DFT results

- all-amorphous HfO2-on-In3GaZn2O8 stack, O atom (bonded to 1 Ga at 1.97 Å and 2 Hf at 2.09 to 2.16 Å; 2.5 Å from the defect's centre; 0.6 Å into the amorphous HfO2 from the interface) at an O vacancy (charge 0; 0.5 Å into the amorphous In3GaZn2O8 from the interface) in a stack: HSE06 ΔSCF (remark: atoms' shifts narrowly missed their lab check; one small model of the interface) oxygen 1s binding energy minus its average over the interior of the amorphous HfO2 lacking the defect 0.00 eV
- amorphous Ga-Zn mixed oxide with a molar Ga-to-Zn ratio of 2:1, O atom (neighbours Ga at 1.83 Å (which has 4 O), Ga at 1.88 Å (5 O), Ga at 1.91 Å (4 O); 3.2 Å from the defect) at an O vacancy (charge 0; the missing O was bonded to 2 Ga and 1 Zn; nearest metals Ga at 1.5 Å, Ga at 1.6 Å, Zn at 3.3 Å, Ga at 3.3 Å and Ga at 3.5 Å): r2SCAN ΔSCF (remark: not checked against measurements; a learned potential made the glass) O 1s XPS binding energy shift vs. the mean over O atoms in the defect-free film -0.12 eV
- amorphous In-Ga mixed oxide with a molar In-to-Ga ratio of 3:1, O atom (of a hydroxyl; neighbours In at 2.08 Å (which has 5 O), In at 2.24 Å (6 O); H at 0.990 Å; 0.99 Å from the defect) at interstitial H (charge -1; as a hydroxyl; nearest metals In at 2.6 Å, In at 2.6 Å, In at 3.0 Å, In at 3.0 Å and Ga at 3.2 Å): HSE06 ΔSCF on r2SCAN geometries (remark: a learned potential made the glass; it may ionize in a larger cell; metals trap two of the electrons, and in HSE06 such forms are almost never as stable as charge +1; includes a lasting rearrangement of the glass; without the cell's charged background, about 0.2 eV higher per unit of positive charge) O 1s XPS binding energy shift vs. the mean over O atoms in the defect-free film 0.89 eV
- a-Ga2O3, O atom (neighbours Ga at 1.86 Å (which has 4 O), Ga at 1.92 Å (3 O), Ga at 1.92 Å (5 O); 3.08 Å from the defect) at an O vacancy holding one H (charge -1; as H on metal; the missing O was bonded to 3 Ga; nearest metals Ga at 1.5 Å, Ga at 1.8 Å, Ga at 2.2 Å, Ga at 3.3 Å and Ga at 3.4 Å): HSE06 ΔSCF on r2SCAN geometries (remark: not checked against measurements; a learned potential made the glass; metals trap two of the electrons; without the cell's charged background, about 0.2 eV higher per unit of positive charge) O 1s XPS binding energy shift vs. the mean over O atoms in the defect-free film -0.28 eV
- bare Mo(110) surface, O atom (bonded to W, and to 3 Mo of the surface) of intact adsorbed WOCl4, coverage = 0.89/nm2: r2SCAN ΔSCF on r2SCAN+rVV10 geometries (remark: not checked against measurements; partly dissociated, with a bond stretched by over 18%; at best metastable, as a reacted form is lower) ΔBE(O 1s) vs. O bonded to W in WOCl4(g) (adsorbate-free surface work function Φ added) -3.43 eV, O 1s BE shift, initial-state part (adsorbate-free surface WF added, reference: O bonded to W in gas-phase WOCl4) -0.77 eV, electronic relaxation part of the work-function-corrected oxygen 1s XPS shift vs. O attached to W in WOCl4 vapour (Φ of the adsorbate-free surface added) -2.66 eV
- amorphous Ga-Zn mixed oxide with a molar Ga-to-Zn ratio of 1:5, O atom (neighbours Zn at 1.93 Å (which has 4 O), Zn at 1.98 Å (4 O), Zn at 1.99 Å (3 O), Zn at 2.23 Å (4 O); 3.94 Å from the defect) at an O vacancy (charge +2; the missing O was bonded to 4 Zn; nearest metals Zn at 2.0 Å, Zn at 2.2 Å, Zn at 2.6 Å, Zn at 2.9 Å and Zn at 3.3 Å): HSE06 ΔSCF on r2SCAN geometries (remark: not checked against measurements; a learned potential made the glass; without the cell's charged background, about 0.2 eV higher per unit of positive charge) O 1s XPS binding energy shift vs. the mean over O atoms in the defect-free film 0.41 eV
- amorphous In-Ga-Zn-O (In:Ga:Zn = 1:4:1), O atom (neighbours Ga at 1.87 Å (which has 5 O), In at 2.06 Å (5 O), In at 2.13 Å (6 O); 2.66 Å from the defect) at an O vacancy holding one H (charge -1; as H on metal; the missing O was bonded to 2 Ga and 1 Zn; nearest metals Zn at 1.6 Å, Ga at 1.7 Å, Ga at 1.9 Å, Ga at 3.2 Å and Ga at 3.2 Å): LAK ΔSCF on r2SCAN geometries (remark: not checked against measurements; a learned potential made the glass; metals trap two of the electrons, and in HSE06 such forms are almost never as stable as charge +1; without the cell's charged background, about 0.2 eV higher per unit of positive charge) O 1s XPS binding energy shift vs. the mean over O atoms in the defect-free film -0.80 eV
- bare Rh(111), O atom (in CH2O; bonded to C, and to 2 Rh of the surface) of the adsorbed product of the step OMe* → H2C=O* + H* (earlier: OMe is adsorbed alone), coverage 1.01 per nm²: PBEsol ΔSCF on r2SCAN+rVV10 geometries (remark: not checked against measurements; the product may have lower forms) core-level O 1s binding-energy shift (relative to O bonded to H and C in gaseous MeOH, after adding the adsorbate-free surface's work function) -3.15 eV
- amorphous In-Ga-Zn-O (In:Ga:Zn = 4:1:1), O atom (of a hydroxyl; neighbours In at 2.04 Å (which has 6 O), In at 2.10 Å (6 O); H at 1.025 Å; 1.02 Å from the defect) at interstitial H (charge -1; as a hydroxyl; nearest metals Zn at 2.5 Å, In at 2.5 Å, In at 2.7 Å, In at 2.8 Å and In at 3.0 Å): LAK ΔSCF on r2SCAN geometries (remark: a learned potential made the glass; metals trap two of the electrons, and in HSE06 such forms are almost never as stable as charge +1; includes a lasting rearrangement of the glass; without the cell's charged background, about 0.2 eV higher per unit of positive charge) O 1s XPS binding energy shift vs. the mean over O atoms in the defect-free film 0.56 eV
- all-amorphous Al2O3-on-SiO2 stack, O atom (bonded to 2 Al at 1.68 to 1.74 Å with an angle of 125°; 2.1 Å from the defect's centre; 1.7 Å into the amorphous Al2O3 from the interface) at an O vacancy (charge +2; 0.5 Å into the amorphous Al2O3 from the interface) in a stack: HSE06 ΔSCF (remark: atoms' shifts narrowly missed their lab check; one small model of the interface; includes a wider rearrangement of the stack) O 1s CLS vs. the same atom with the defect absent -1.52 eV
- m-ZrO2, substitutional Cr impurity at the Zr site, charge +2, atom: O with 1 Cr at 1.74 Å and 3 Zr at 2.39 to 2.86 Å, 1.7 Å from the defect: PBEsol ΔSCF on r2SCAN geometries (remark: such values missed their lab check; metastable, as the same atoms form a lower defect; the ground state's spin is unsure; less sure, as charge may have moved towards the hole) O 1s core-level shift relative to the same site in the perfect crystal 0.66 eV, ΔE_B(O 1s) relative to the perfect-crystal O site average 0.89 eV
- ordered Hf0.5Zr0.5O2 [Pc, no. 7], substitutional N impurity at the O site next to a substitutional Sc impurity at the Hf site, polar orthorhombic phase, Hf and Zr in alternate (001) planes, charge 0, on the O site with 2 Hf at 2.04 to 2.13 Å and 1 Zr at 2.17 Å, atom: O with 1 N at 1.52 Å, 1 Sc at 2.02 Å and 1 Zr at 2.13 Å, 1.5 Å from the defect: PBEsol ΔSCF on r2SCAN geometries (remark: such values missed their lab check) O 1s core-level shift relative to the same site in the perfect crystal 1.47 eV, ΔE_B(O 1s) relative to the perfect-crystal O site average 1.24 eV
- amorphous In-Ga-Zn-O (In:Ga:Zn = 2:1:2), O atom (neighbours Zn at 1.97 Å (which has 4 O), Zn at 2.09 Å (5 O), In at 2.10 Å (5 O), In at 2.18 Å (6 O)), undefected host, quenched structure no. 7: HSE06 ΔSCF on r2SCAN geometries (remark: not checked against measurements; a learned potential made the glass) O 1s XPS binding energy shift vs. the mean over O atoms in the defect-free film -0.47 eV
- amorphous Ga-Zn mixed oxide with a molar Ga-to-Zn ratio of 1:2, O atom (neighbours Ga at 1.93 Å (which has 3 O), Zn at 1.94 Å (4 O), Zn at 1.99 Å (4 O), Zn at 2.04 Å (3 O); 2.41 Å from the defect) at an O vacancy holding two H (charge 0; as two H on metals; the missing O was bonded to 1 Ga and 3 Zn; nearest metals Ga at 1.7 Å, Zn at 2.2 Å, Zn at 2.4 Å, Zn at 2.5 Å and Zn at 3.3 Å): HSE06 ΔSCF on r2SCAN geometries (remark: not checked against measurements; a learned potential made the glass; includes a lasting rearrangement of the glass) O 1s XPS binding energy shift vs. the mean over O atoms in the defect-free film 0.25 eV
- amorphous Ga-Zn mixed oxide with a molar Ga-to-Zn ratio of 1:1, O atom (neighbours Ga at 1.81 Å (which has 4 O), Zn at 1.85 Å (4 O), Zn at 1.91 Å (4 O)), undefected host, quenched structure no. 8: r2SCAN ΔSCF (remark: not checked against measurements; a learned potential made the glass) O 1s XPS binding energy shift vs. the mean over O atoms in the defect-free film -0.31 eV
- orthorhombic-phase (100) Hf0.5Zr0.5O2 on top of a-SiO2, O atom (bonded to 2 Si at 1.65 to 1.86 Å, 1 La at 2.46 Å and 1 Hf at 2.58 Å; bonded to the added La; 0.5 Å into the amorphous SiO2 from the interface) at an O vacancy with 2 La in place of Hf and Zr beside it (charge -2; 0.8 Å into the orthorhombic Hf0.5Zr0.5O2 from the interface) in a stack: r2SCAN ΔSCF on HSE06 geometries (remark: atoms' shifts narrowly missed their lab check; one small model of the interface; the alloy is an ordered stand-in; includes this model's interface dipole) O 1s core-level shift from the average line within undefected orthorhombic-phase Hf0.5Zr0.5O2 0.89 eV
- amorphous In-Ga mixed oxide with a molar In-to-Ga ratio of 1:1, O atom (neighbours Ga at 1.80 Å (which has 4 O), In at 2.05 Å (5 O), In at 2.21 Å (6 O)), undefected host, quenched structure no. 8: r2SCAN ΔSCF (remark: not checked against measurements; a learned potential made the glass) O 1s XPS binding energy shift vs. the mean over O atoms in the defect-free film -0.01 eV
- hydroxylated (-111) face of monoclinic-phase HfO2 bearing 2.3 terminal and 2.3 bridging OH groups per square nanometer, O atom (bonded to C and Ti; one of 2 alike) of intact adsorbed Ti(OiPr)4, coverage = 0.57/nm2: r2SCAN ΔSCF on r2SCAN+rVV10 geometries (remark: not checked against measurements) O 1s core-level shift (CLS) vs. O bonded to C and Ti in gas-phase Ti(OiPr)4 -0.32 eV, initial-state part of the O 1s shift (relative to O bonded to C and Ti in gaseous Ti(OiPr)4) 0.67 eV, final-state (screening) part of the O 1s shift (relative to O bonded to C and Ti in gaseous Ti(OiPr)4) -0.99 eV
- HfSiO4 on (001) silicon, O atom (bonded to 2 Si at 1.65 Å with an angle of 143°; 1.7 Å from the defect's centre; at the interface) at a Si dangling bond (backed by two Si and one O) (charge 0; spin moment 1 μB; 0.6 Å into the Si from the interface) in a stack: PBEsol ΔSCF on HSE06 geometries (remark: atoms' shifts narrowly missed their lab check; one small model of the interface; the mean of any spin-split line) oxygen 1s binding energy minus its average over the interior of the amorphous HfSiO4 lacking the defect -0.41 eV
- (0001)-oriented hexagonal La2O3 with a hydroxylated surface carrying 10.0 OH sites per nm², surface O atom (bonded to O and 5 La; 3.5 Å below the adsorbate-free surface's top heavy atom) beside reacted XeF2 (split into Xe (with no bond to the surface) and 2 × F (on La)), coverage = 0.83/nm2: r2SCAN ΔSCF on r2SCAN+rVV10 geometries (remark: its lab check passed, but had no case like this; one of several forms of this termination; the surface is metastable, as it has a lower form; the substrate's O line converged slowly; other products may be lower; a little less sure, as it converged slowly) oxygen 1s core-electron binding energy shift (ΔCEBE) from the same level in the substrate 3.06 eV, ΔBE_final(O 1s) vs. substrate peak 0.41 eV
- amorphous In-Zn mixed oxide with a molar In-to-Zn ratio of 1:3, O atom (neighbours Zn at 1.87 Å (which has 4 O), Zn at 1.92 Å (4 O), Zn at 1.96 Å (4 O); 3.88 Å from the defect) at an O vacancy holding one H (charge -1; as H on metal; the missing O was bonded to 1 In and 3 Zn; nearest metals In at 1.5 Å, Zn at 1.8 Å, Zn at 1.9 Å, Zn at 2.2 Å and In at 3.3 Å): r2SCAN ΔSCF (remark: not checked against measurements; a learned potential made the glass; it may ionize in a larger cell; metals trap two of the electrons, and in HSE06 such forms are almost never as stable as charge +1; without the cell's charged background, about 0.2 eV higher per unit of positive charge) O 1s XPS binding energy shift vs. the mean over O atoms in the defect-free film -0.75 eV
- monoclinic HfO2(010) between W(110) electrodes with 5.6 more O per nm², added O atom (bonded to 3 W at 2.07 to 2.19 Å and 2 Hf at 2.28 to 2.78 Å; 1.3 Å outside the electrode's outer plane) at interstitial O (1.3 Å outside the electrode's outer plane) in a stack: r2SCAN ΔSCF (remark: atoms' shifts narrowly missed their lab check; one small model of the interface; the shift's zero is unsure by a few tenths of an eV) O 1s binding energy minus its mean over atoms 3 to 5.5 Å from the metal in monoclinic HfO2(010) without the defect 0.04 eV
- amorphous In-Ga-Zn-O (In:Ga:Zn = 2:3:1), O atom (neighbours Ga at 1.85 Å (which has 4 O), Zn at 2.11 Å (5 O), In at 2.13 Å (6 O), In at 2.24 Å (6 O)), undefected host, quenched structure no. 3: HSE06 ΔSCF on r2SCAN geometries (remark: not checked against measurements; a learned potential made the glass) O 1s XPS binding energy shift vs. the mean over O atoms in the defect-free film -0.19 eV
- bare Cu(111), O atom (bonded to C and Sn, and to 2 Cu of the surface) of intact adsorbed Sn(OMe)4, coverage 1.14 per nm²: PBEsol ΔSCF on r2SCAN+rVV10 geometries (remark: not checked against measurements; partly dissociated, with a bond stretched by over 18%) core-level O 1s binding-energy shift (relative to O bonded to C and Sn in gaseous Sn(OMe)4, after adding the adsorbate-free surface's work function) -1.81 eV
- all-amorphous ZrO2-on-Al2O3 stack, O atom (bonded to 3 Zr at 2.12 to 2.26 Å; 4.5 Å from the defect's centre; 3.6 Å into the amorphous ZrO2 from the other interface) at an O vacancy (charge +2; 4.1 Å into the amorphous ZrO2 from the interface) in a stack: HSE06 ΔSCF (remark: atoms' shifts narrowly missed their lab check; one small model of the interface; includes a wider rearrangement of the stack) O 1s CLS vs. the same atom with the defect absent 0.36 eV
- amorphous In-Zn mixed oxide with a molar In-to-Zn ratio of 1:1, O atom (neighbours Zn at 2.04 Å (which has 5 O), In at 2.11 Å (6 O), In at 2.18 Å (3 O), In at 2.23 Å (6 O); 3.4 Å from the defect) at an O vacancy (charge 0; the missing O was bonded to 2 In and 2 Zn; nearest metals In at 1.4 Å, Zn at 1.7 Å, In at 2.6 Å, Zn at 2.7 Å and Zn at 3.0 Å): LAK ΔSCF on r2SCAN geometries (remark: not checked against measurements; a learned potential made the glass; it may ionize in a larger cell) O 1s XPS binding energy shift vs. the mean over O atoms in the defect-free film -0.03 eV
- 4H-SiC [P63mc, no. 186], substitutional Sc impurity at the Si site next to O in an interstitial position, 4H polytype, charge -1, on the Si site with 4 C at 1.88 to 1.89 Å and the C site with 4 Si at 1.89 Å, atom: O with 1 C at 1.41 Å, 1 Si at 1.61 Å and 1 Sc at 2.00 Å, part of the defect: PBEsol ΔSCF on r2SCAN geometries (remark: such values missed their lab check; less sure, as charge may have moved towards the hole) O 1s XPS chemical shift vs. O on the C site (q = +2) -2.25 eV
- a-InGaZnO4, O atom (neighbours Ga at 1.83 Å (which has 4 O), Zn at 2.01 Å (4 O), In at 2.11 Å (4 O); 2.61 Å from the defect) at an O vacancy holding one H (charge -1; as H on metal; the missing O was bonded to 1 In, 1 Ga and 1 Zn; nearest metals Ga at 1.7 Å, Zn at 1.7 Å, In at 2.4 Å, Ga at 2.6 Å and In at 2.9 Å): r2SCAN ΔSCF (remark: not checked against measurements; a learned potential made the glass; it may ionize in a larger cell; metals trap two of the electrons, and in HSE06 such forms are almost never as stable as charge +1; without the cell's charged background, about 0.2 eV higher per unit of positive charge) O 1s XPS binding energy shift vs. the mean over O atoms in the defect-free film 0.09 eV
- amorphous In-Ga-Zn-O (In:Ga:Zn = 3:2:1), O atom (neighbours Ga at 1.80 Å (which has 4 O), In at 2.04 Å (5 O), In at 2.13 Å (4 O); 2.54 Å from the defect) at interstitial H (charge -1; as H on metal; nearest metals Zn at 1.8 Å, In at 1.9 Å, Ga at 2.6 Å, Ga at 3.0 Å and In at 3.0 Å): HSE06 ΔSCF on r2SCAN geometries (remark: not checked against measurements; a learned potential made the glass; usually not the lowest form at this charge; without the cell's charged background, about 0.2 eV higher per unit of positive charge) O 1s XPS binding energy shift vs. the mean over O atoms in the defect-free film -0.11 eV
- all-amorphous HfO2-on-InGa3Zn2O8 stack, O atom (bonded to 1 Ga at 2.00 Å and 3 Hf at 2.10 to 2.31 Å; 2.4 Å from the defect's centre; 1.5 Å into the amorphous HfO2 from the interface) at an O vacancy (charge 0; 2.0 Å into the amorphous HfO2 from the interface) in a stack: r2SCAN ΔSCF on HSE06 geometries (remark: atoms' shifts narrowly missed their lab check; one small model of the interface; this charge may be bound only by the small cell) oxygen 1s binding energy minus its average over the interior of the amorphous HfO2 lacking the defect 0.89 eV
- all-amorphous SiO2-on-InGaZnO4 stack, O atom (bonded to 1 H at 0.97 Å, 1 Ga at 1.86 Å and 1 In at 2.35 Å; bonded to the added H; 6.3 Å into the amorphous InGaZnO4 from the interface) at C on O's site with added H (charge +5; 5.2 Å into the amorphous InGaZnO4 from the interface) in a stack: r2SCAN ΔSCF on HSE06 geometries (remark: atoms' shifts narrowly missed their lab check; one small model of the interface; includes a wider rearrangement of the stack; an unsure alignment; atoms move off their sites) oxygen 1s binding energy minus its average over the interior of the amorphous InGaZnO4 lacking the defect 1.58 eV
- Mo(110)/a-Al2O3/Mo(110) stack with 6.2 extra O atoms per nm², O atom (bonded to 2 Al at 1.72 to 1.88 Å and 1 Y at 2.17 Å; bonded to the added Y; 3.4 Å into the amorphous Al2O3 from the electrode's outer plane) at Y on Al's site (2.4 Å into the amorphous Al2O3 from the electrode's outer plane) in a stack: r2SCAN ΔSCF (remark: atoms' shifts narrowly missed their lab check; one small model of the interface; the stack has a lower, rebuilt form) O 1s CLS vs. the same atom with the defect absent -0.43 eV